Computed values

CaAs3 [C2/m] was studied in PET-OMAD-S (machine-learned potential), where its bulk modulus equals 46 GPa.
the cubic titanium (001) surface [Fm$\bar{3}$m] (10.1-Å-thick slab) was studied in DFT (PBE) (remark: doubtful: it includes the strain energy of another functional's geometry), where its surface energy equals 1.59 J/m2. Experimentally, Ti (phase not stated) has a mean surface energy of 1.69 J/m² (solid-vapor, at the melting point).
Within r2SCAN meta-GGA, the antifluorite diiridium phosphide (111) surface (19.4-Å-thick slab) is found to have a work function of 5.03 eV.
Within r2SCAN meta-GGA, the anatase iridium(IV) oxide (110) surface [I4$_{1}$/amd] (6.8-Å-thick slab) is found to have a mean distance to the nearest neighbour of 1.917 Å, a distance between the film's outermost nuclei of 5.294 Å and a shortest distance between two atoms of 1.890 Å.
Within DFT-LDA, phosphorus substituting for sulfur in rhombohedral AlInS$_{3}$ [R3c] (1-in-18 replacement) (remark: doubtful) is found to have a net spin moment of the cell of 0.121 μB and a largest spin moment on one atom of 0.030 μB.
Within r2SCAN meta-GGA, manganese substituting for iron in epsilon-iron monosilicide (1-in-16 replacement) (remark: doubtful: the cells may be in different spin or electronic states, so their differences needn't come from the stated change) is found to have a lattice constant a of 4.446 Å, a mean distance from the doped site to its 13 nearest neighbours of 2.562 Å and a change in volume per atom of 2.820 %.
InGa5As6 [Pm] was studied in MACE-MPA-0 (machine-learned potential), where its bulk modulus equals 59 GPa.
A neutral zirconium monovacancy in tetragonal Al$_{6}$VZr [P4/mmm] (32-atom supercell) was studied in DFT (PBEsol), where its density of states within about 0.4 eV of the Fermi level equals 0.564 states/eV per atom, its spin polarisation near the Fermi level equals 28.09 %, its net spin moment of the cell equals 5.282 μB and its largest spin moment on one atom equals 1.270 μB.
A sheet of TaSn2Se6 was studied in DFT (PBEsol), where its density of states within about 0.4 eV of the Fermi level equals 0.257 states/eV per atom.
monoclinic AlInO$_{3}$ [Cm] was studied in MACE-MPA-0 (machine-learned potential), where its volume equals 11.7 Å³/atom.
Within DFT (PBEsol), orthorhombic AgAlCu [Imm2] is found to have a lowest optical phonon at the zone centre (negative if imaginary) of 142.0 cm⁻¹.
Within DFT-LDA, a film, in (100) orientation, of manganese monophosphide (~8 Å thick, outermost P replaced by As) (remark: doubtful) is found to have a mean distance to the nearest neighbour of 2.251 Å, a height between the outermost atoms of 7.460 Å and a distance from a replaced site to the nearest atom of the rest of the film of 2.381 Å.